Calculated properties

ErAs in Fm-3m
functional: MACE-MPA-0 (machine-learned potential)
remark: without LO-TO splitting
highest-frequency Γ mode without LO–TO splitting: 154 cm^-1

monoclinic TiTaCN in Cm, No. 8
functional: PET-MAD-S 1.6 (machine-learned potential)
remark: without LO-TO splitting
highest-frequency Γ mode without LO–TO splitting: 658 cm^-1

hexagonal ordered In$_{0.5}$Ga$_{0.5}$Se in P6$_3$mc, No. 186, under biaxial strain of -1.5% in the (0001) plane, other dimensions fixed
functional: PET-OMat-S+D3(BJ) (machine-learned potential)
remark: without LO-TO splitting
highest-frequency Γ mode without LO–TO splitting: 268 cm^-1

rhombohedral PbZnSeTe in R3m, No. 160
functional: vdW-DF
remark: without LO-TO splitting
highest-frequency Γ mode without LO–TO splitting: 157 cm^-1